ωB97X-D3(BJ) run on gaseous TiCpBr3⁻, doublet, anion of: tribromo(cyclopentadienyl)titanium finished: θ_min(Br–Ti–Cp) = 113 deg, largest Br–Ti–cyclopentadienyl angle = 122 deg